Simulation summary

- zirconium thallium carbide (Zr4TlC3) in P6_3/mmc, (10-10) facet: DFT (r2SCAN) surface energy 1.95 J/m²
- Ag2InGaTe2Se2 in C2, (20-1) facet: r²SCAN+rVV10 surface energy 0.42 J/m²
- Li-Sr-Ni compound Li2Sr2Ni15 in R-3m, (11-20) facet: DFT (r2SCAN) surface energy 1.70 J/m²
- Cd2SnGeN4 in Pmn2_1, (210) facet: DFT (r2SCAN) surface energy 1.34 J/m²
- BaCrO4 in I41/a, (101) surface, no spin: DFT (r2SCAN) (remark: perhaps lowered by a distortion) surface energy 0.46 J/m²
- Y-Ni-Tl compound Y12Ni6Tl in Im-3, (310) facet: DFT (r2SCAN) surface energy 1.22 J/m²
- magnesium nickel oxide (MgNi4O8) in Imm2, (001) facet: r²SCAN+U surface energy 0.65 J/m²
- SrBi2O6 in P-31m, (0001) surface: DFT (r2SCAN) surface energy 0.73 J/m²